{"compound": "CoRh2O4", "space_group": "Fd-3m", "method": "DFT (LDA)", "net magnetic moment μ [μB/atom]": 0.43}
{"compound": "FeSb2", "space_group": "I4/mcm", "system": "+1% uniaxial strain along [001]", "method": "DFT (PBEsol)", "net magnetic moment μ [μB/atom]": 0.00}
{"compound": "orthorhombic BCoFe", "space_group": "No. 46", "method": "BLYP", "net magnetic moment μ [μB/atom]": 1.09}
{"compound": "orthorhombic Fe3O8V2", "space_group": "No. 64", "method": "PBE+U", "net magnetic moment μ [μB/atom]": 0.92}
{"compound": "rhombohedral C2CdMnO6", "space_group": "No. 148", "method": "r2SCAN+rVV10", "net magnetic moment μ [μB/atom]": 0.50}
{"compound": "hexagonal NbSe4V", "space_group": "No. 187", "method": "DFT (LDA)", "net magnetic moment μ [μB/atom]": 0.11}
{"compound": "MnAs2O6", "space_group": "P-31m", "method": "DFT (PBE)", "net magnetic moment μ [μB/atom]": 0.56}
{"compound": "orthorhombic O4TiV", "space_group": "No. 44", "method": "WC", "net magnetic moment μ [μB/atom]": 0.17}